Simulation summary

PBE+D3(BJ) run on Ti4S5SeTe2 [#156], 2 GPa (remark: doubtful: a label or description may not fit the structure that was computed) finished: mean distance from the Ti site to its first shell of neighbours = 2.432 Å